Formula & Space group & System & Theory & Result \\
\hline
intermetallic CoPt$_{2}$ & I4$_{1}$/amd & - & DFT-r2SCAN & E$_{f}$ -0.1 eV atom⁻¹ \\
Hf3VPd4Sn4 & P-43m & - & DFT-r2SCAN & bulk modulus K 128 GPa \\
intermetallic TiIrZn & P-3m1 & - & DFT-r2SCAN & ρ 11.63 g/cm3; energy above the lowest-energy combination of other phases -33 meV per atom; cohesive energy of the solid 5.13 eV atom⁻¹; DOS(E$_{F}$) 0.23 per eV per atom \\
SiO2 & I-4m2 & - & PBE0 & magnetization M 0.0 Bohr magnetons per atom \\
CaPbBi$_{2}$O$_{8}$ (calcium lead bismuth oxide) & P2 & - & DFT-r2SCAN & ρ 7.98 g/cm3; energy above the lowest-energy combination of other phases 44 meV per atom; cohesive energy of the solid 4.01 eV atom⁻¹ \\
Pb3Zn2S4 & R-3m & - & r²SCAN+rVV10 & magnetization M 0.0 Bohr magnetons per atom \\
CuGaSi$_{2}$ (copper gallium silicide) & Cmmm & - & DFT-r2SCAN & ρ 4.61 g/cm3; energy above the lowest-energy combination of other phases 43 meV per atom; cohesive energy of the solid 4.03 eV atom⁻¹; DOS(E$_{F}$) 0.15 per eV per atom \\
TiFeAl & Cmcm & (130) surface & DFT-PBEsol & work function Φ 4.4 eV \\